According to r2SCAN meta-GGA, an O atom (bonded to 3 In and 1 Zn; 3.41 Å from the defect) at interstitial H (charge -1; as a hydroxyl; nearest metals In at 2.4 Å, In at 2.6 Å, Zn at 2.7 Å, Zn at 2.7 Å and In at 2.8 Å) in a-In-Zn-O (cation ratio In:Zn = 2:1) (remark: such values missed their lab check; a learned potential made the glass; it may ionize in a larger cell; metals trap two of the electrons, and in HSE06 such forms are almost never as stable as charge +1) has an oxygen-17 quadrupolar coupling C_Q of -1.52 MHz and an EFG asymmetry parameter η of 0.85.